{"compound": "wurtzite GaN", "space_group": "P63mc", "system": "Be on Ga's site next to S on N's site, charge 0", "method": "r2SCAN", "average net Bader charge of 3 nitrogen atoms at a distance of 2.2 Å from the defect centre [e]": -1.75, "average net Bader charge of 2 gallium atoms at a distance of 2.8 Å from the defect centre [e]": 1.54, "atoms-in-molecules (AIM) charge of one gallium atom 2.9 Å from the defect's center [e]": 1.55, "average net Bader charge of 4 gallium atoms at a distance of 3.2 Å from the defect centre [e]": 1.61, "average net Bader charge of 2 gallium atoms at a distance of 3.6 Å from the defect centre [e]": 1.61, "average net Bader charge of 2 gallium atoms at a distance of 3.8 Å from the defect centre [e]": 1.61}
{"compound": "AlN (aluminum nitride)", "system": "Hf-for-Al substitution complexed with a Mg-for-Al substitution, charge state 0", "method": "r2SCAN", "atoms-in-molecules (AIM) charge of one nitrogen atom 1.3 Å from the defect's center [e]": -2.11, "atoms-in-molecules (AIM) charge of one nitrogen atom 2.0 Å from the defect's center [e]": -2.36, "average net Bader charge of 2 nitrogen atoms at a distance of 2.6 Å from the defect centre [e]": -2.20, "average net Bader charge of 2 aluminum atoms at a distance of 2.7 Å from the defect centre [e]": 2.40, "average net Bader charge of 2 nitrogen atoms at a distance of 3.1 Å from the defect centre [e]": -2.37, "atoms-in-molecules (AIM) charge of one nitrogen atom 3.4 Å from the defect's center [e]": -2.20}